First-principles data

| Compound | Symmetry | System | Method | Result |
|---|---|---|---|---|
| Cu₂AlGaSe₂Te₂ | C2 | - | HSEsol+SOC | polycrystalline longitudinal elastic wave velocity vl 4.317 km/s; aggregate shear-wave velocity VS 2.300 km/s; Debye temperature from elastic constants 265.3 K |
| W | Im-3m | +1% uniaxial strain along [111], other dimensions held | GGA-PBEsol | ρλ perpendicular to the c-axis 7.978 10⁻¹⁶ Ω m²; ρ × λ parallel to the c axis 8.136 10⁻¹⁶ Ω m²; energy relative to the unstrained structure 2.417 meV per atom; applied uniaxial stress (σ > 0 for tension) 4.879 GPa |